crystal & space group & functional & enthalpy of formation [eV/atom] & measured \\
\hline
monoclinic Ga2BaAs2 & P21/c, no. 14 & HSE06 hybrid DFT & -0.77 & - \\
BaNiO3 & Pm-3m & r2SCAN meta-GGA & -1.65 & - \\
benjaminite (Bi7Ag3S12) & - & r²SCAN+rVV10 & -0.39 & - \\
cubic ZrBa6O8 & Fm-3m, no. 225 & r²SCAN+rVV10 & -3.05 & - \\
hexagonal Al3Mn & P63/mmc, no. 194 & r2SCAN meta-GGA & -0.09 & Al3Mn (phase not stated): formation enthalpy = -15.3 kcal/mol (298 K) \\
tetragonal SnGaCuSe4 & I-4, no. 82 & HSE06 hybrid DFT & -0.53 & - \\
tetragonal Cd2GeTe4 & I-4, no. 82 & HSE06+D3 & -0.29 & - \\
monoclinic scandium pyrogermanate & P21/c, no. 14 & r2SCAN meta-GGA & -2.69 & - \\
TbCrO4 & I41/amd & HSE06 hybrid DFT & -2.59 & - \\
cubic IrRuSc2 & Fm-3m, no. 225 & r2SCAN meta-GGA & -0.90 & - \\
triclinic InSe3 & P1, no. 1 & HSE06 hybrid DFT & -0.36 & - \\
hexagonal LaSrLiF6 & P-6, no. 174 & HSE06 hybrid DFT & -3.93 & - \\
hexagonal W5N6 & P63/mcm, no. 193 & HSE06 hybrid DFT & -0.39 & - \\
monoclinic IrSr3O6 & P21/c, no. 14 & r2SCAN meta-GGA & -2.29 & - \\
Cd5Te4S & I-4 & r2SCAN meta-GGA & -0.60 & - \\
La5SbTe4 & R-3m & r²SCAN+rVV10 & -1.79 & - \\